Computed values

[r2SCAN] BaSc4Al5 (space group P4/mmm), gallium-for-aluminum substitution (GaAl) (site 3 of 3), site fraction 1/20: electronic density of states near the Fermi level (within about 0.4 eV) = 0.557 states/eV per atom
[PBEsol] FeCoNi8 (space group P4/m): electronic density of states near the Fermi level (within about 0.4 eV) = 1.228 states/eV per atom, spin polarization near the Fermi level = -60.06 %, Hill-averaged shear modulus GH = 109.6 GPa, Young's modulus (Voigt–Reuss–Hill average) = 283.6 GPa, Γ-point frequency of the computational cell's topmost phonon branch = 287.7 cm-1, largest atomic spin magnetic moment = 2.724 μB
[BEEF-vdW] Nb2Fe3Co (space group P6_3/mmc), copper-for-iron substitution (CuFe), site fraction 1/18: electronic density of states near the Fermi level (within about 0.4 eV) = 1.357 states/eV per atom, spin polarization near the Fermi level = -6.88 %, net μ_spin per cell = 31.56 μB, largest atomic spin magnetic moment = 1.840 μB
[r2SCAN] 4H hexagonal Ag, substitutional tin impurity (SnAg) (site 1 of 2), site fraction 1/36 (remark: doubtful): electronic density of states near the Fermi level (within about 0.4 eV) = 0.249 states/eV per atom
[HSE12] TiNi2Si2 (space group I4/mmm), aluminum-for-silicon substitution (AlSi), doped with 10% aluminum: electronic density of states near the Fermi level (within about 0.4 eV) = 0.455 states/eV per atom
[TM] La6Ge2AsTe3 (space group P-1), neutral vacancy on the tellurium sublattice (VTe) (site 2 of 2), cell size N_atoms = 36: electronic density of states near the Fermi level (within about 0.4 eV) = 0.392 states/eV per atom
[LDA] GeSi7C7Sn (space group P3m1), Al substituting for Si (site 4 of 7), 1 in 21: electronic density of states near the Fermi level (within about 0.4 eV) = 0.080 states/eV per atom
[r2SCAN] MgNi2In (space group P4/mmm): electronic density of states near the Fermi level (within about 0.4 eV) = 0.539 states/eV per atom